OFR2 gives CrTi2MoN4 (space group P3m1) a calculated bandgap of 0.0 eV.
RS-DDH gives Hg3InGa2Te3I3 (space group P31m) a calculated bandgap of 1.6 eV.